compound  system  method  remark  Al-H bond length in the transition state (breaking bond) [Å]  transition-state imaginary-mode wavenumber with immobile slab atoms, sign dropped [cm⁻¹]  q_Bader(ads) at the TS [e]  E_ZPE(TS) − E_ZPE(IS) [eV]
elementary step AlH₃F* → AlH₂F* + H* at the Al/Ru-terminated (110) surface of RuAl  -  rev-vdW-DF2  the barrier may be too low, as DFT didn't follow the whole path  2.48  413  -0.17  -0.05
the reaction AlH2(hfac)* → AlH(hfac)* + H* on Cu(111)  hfac: hexafluoroacetylacetonate  rev-vdW-DF2  the saddle is mainly another motion than the bond's breaking  2.05  199  0.13  -0.02